FrLiZnPo₂ (I-4m2, tetragonal) by hybrid DFT (HSE06) -> calculated smallest direct band-gap energy E_g,dir 1.34 eV, calculated energy gap including spin-orbit interaction 0.49 eV, calculated spin-orbit-corrected direct band-gap energy 0.49 eV
C₅H₁₁Cl₃GaN (P-1, triclinic) by r2SCAN+rVV10 -> calculated smallest direct band-gap energy E_g,dir 5.84 eV
KNaMnH₉ (Pnma, orthorhombic) by hybrid DFT (HSE06) -> calculated smallest direct band-gap energy E_g,dir 5.68 eV, calculated energy gap including spin-orbit interaction 5.53 eV
chalcopyrite CaGeN₂ by GW (G₀W₀@r2SCAN) -> calculated smallest direct band-gap energy E_g,dir 4.33 eV, renormalisation factor Z at the valence-band maximum 0.78, quasiparticle weight at the conduction band minimum 0.82, calculated energy gap including spin-orbit interaction 4.33 eV, calculated spin-orbit-corrected direct band-gap energy 4.33 eV
Y4O4Te3 (Amm2) by DFT (r2SCAN) -> calculated smallest direct band-gap energy E_g,dir 0.77 eV, calculated energy gap including spin-orbit interaction 0.75 eV
Cu₂O₃ (Fdd2, orthorhombic) by hybrid DFT (HSE06) -> calculated smallest direct band-gap energy E_g,dir 1.56 eV, calculated energy gap including spin-orbit interaction 1.53 eV
Na₂PdF₄ (P2₁/c, monoclinic) by GW (G₀W₀@r2SCAN) -> calculated smallest direct band-gap energy E_g,dir 5.45 eV, renormalisation factor Z at the valence-band maximum 0.79, quasiparticle weight at the conduction band minimum 0.78, calculated energy gap including spin-orbit interaction 5.35 eV, calculated spin-orbit-corrected direct band-gap energy 5.41 eV
C₅H₈Cu₂N₄ (Pna2₁, orthorhombic) by r2SCAN+rVV10 -> calculated smallest direct band-gap energy E_g,dir 2.57 eV
EuH₂SiO₄ (I-42d, tetragonal) by hybrid DFT (HSE06) -> calculated smallest direct band-gap energy E_g,dir 3.01 eV
KBa₂ReO₆ (P2₁/c, monoclinic) by hybrid DFT (HSE06) -> calculated smallest direct band-gap energy E_g,dir 3.60 eV, calculated energy gap including spin-orbit interaction 3.45 eV, calculated spin-orbit-corrected direct band-gap energy 3.54 eV
MgGa₂TeSe₃ (P1, triclinic) by hybrid DFT (HSE06) -> calculated smallest direct band-gap energy E_g,dir 2.63 eV, calculated energy gap including spin-orbit interaction 2.49 eV, calculated spin-orbit-corrected direct band-gap energy 2.49 eV
SrCdCl4 (I41/a) by hybrid DFT (HSE06) -> calculated smallest direct band-gap energy E_g,dir 5.43 eV, calculated energy gap including spin-orbit interaction 5.41 eV
Ag₄Cu₃F₁₀ (I4/mmm, tetragonal) by hybrid DFT (HSE06) -> calculated smallest direct band-gap energy E_g,dir 2.70 eV
Ba4SiAs4 (P-43n) by hybrid DFT (HSE06) -> calculated smallest direct band-gap energy E_g,dir 1.61 eV, calculated energy gap including spin-orbit interaction 1.55 eV
CeYZn2As2O2 (P4mm) by hybrid DFT (HSE06) -> calculated smallest direct band-gap energy E_g,dir 1.58 eV
Na3Dy2TmTe6 (C2/m) by hybrid DFT (HSE06) (remark: 4f levels left out) -> calculated smallest direct band-gap energy E_g,dir 2.48 eV, calculated energy gap including spin-orbit interaction 1.48 eV, calculated spin-orbit-corrected direct band-gap energy 2.34 eV
Ba₂Bi₂O₂Te₃ (C2/m, monoclinic) by hybrid DFT (HSE06) -> calculated smallest direct band-gap energy E_g,dir 1.75 eV, calculated energy gap including spin-orbit interaction 0.99 eV, calculated spin-orbit-corrected direct band-gap energy 0.99 eV
TlSmSe₂ (R-3m, rhombohedral) by GW (G₀W₀@r2SCAN) (remark: 4f levels left out) -> calculated smallest direct band-gap energy E_g,dir 3.22 eV, renormalisation factor Z at the valence-band maximum 0.79, quasiparticle weight at the conduction band minimum 0.79, calculated energy gap including spin-orbit interaction 2.23 eV, calculated spin-orbit-corrected direct band-gap energy 3.05 eV
TlPbCuBr₄ (P2₁/m, monoclinic) by r2SCAN+rVV10 -> calculated smallest direct band-gap energy E_g,dir 2.03 eV, calculated energy gap including spin-orbit interaction 1.35 eV
Rb2KCeBr6 (P21/c) by hybrid DFT (HSE06) -> calculated smallest direct band-gap energy E_g,dir 4.85 eV
RbCr₂F₁₂ (P1, triclinic) by hybrid DFT (HSE06) -> calculated smallest direct band-gap energy E_g,dir 0.10 eV
Cd₂MnSbO₆ (C2/m, monoclinic) by hybrid DFT (HSE06) -> calculated smallest direct band-gap energy E_g,dir 3.02 eV, calculated energy gap including spin-orbit interaction 2.99 eV
BaY₂F₈ (I-42m, tetragonal) by hybrid DFT (HSE06) -> calculated smallest direct band-gap energy E_g,dir 9.24 eV, calculated energy gap including spin-orbit interaction 9.15 eV
Rb₂Mn₂InCl₇ (I4/mmm, tetragonal) by r2SCAN+U+rVV10 -> calculated smallest direct band-gap energy E_g,dir 4.52 eV
La3O3Cl (R-3) by hybrid DFT (HSE06) -> calculated smallest direct band-gap energy E_g,dir 1.17 eV
CsK₂NpO₅ (Immm, orthorhombic) by hybrid DFT (HSE06) -> calculated smallest direct band-gap energy E_g,dir 3.15 eV, calculated energy gap including spin-orbit interaction 2.57 eV, calculated spin-orbit-corrected direct band-gap energy 2.73 eV
C₁₅H₁₀Cl₂O₂ (P-1, triclinic) by hybrid DFT (HSE06) -> calculated smallest direct band-gap energy E_g,dir 2.51 eV, calculated energy gap including spin-orbit interaction 2.48 eV
ordered Ba₀.₅Sr₀.₅AgH₃ (C2/c, monoclinic) by hybrid DFT (HSE06) -> calculated smallest direct band-gap energy E_g,dir 1.46 eV, calculated energy gap including spin-orbit interaction 1.23 eV
LiVO₂Cl₂ (P2₁, monoclinic) by hybrid DFT (HSE06) -> calculated smallest direct band-gap energy E_g,dir 2.63 eV, calculated energy gap including spin-orbit interaction 2.60 eV
K3TlCr2O8 (P-3m1) by hybrid DFT (HSE06) -> calculated smallest direct band-gap energy E_g,dir 3.60 eV, calculated energy gap including spin-orbit interaction 3.45 eV, calculated spin-orbit-corrected direct band-gap energy 3.51 eV
Al₄GeS₇ (Pmn2₁, orthorhombic) by hybrid DFT (HSE06) -> calculated smallest direct band-gap energy E_g,dir 3.68 eV, calculated energy gap including spin-orbit interaction 3.64 eV
Rb₄Cd₃Cl₁₀ (I4/mmm, tetragonal) by hybrid DFT (HSE06) -> calculated smallest direct band-gap energy E_g,dir 4.32 eV, calculated energy gap including spin-orbit interaction 3.58 eV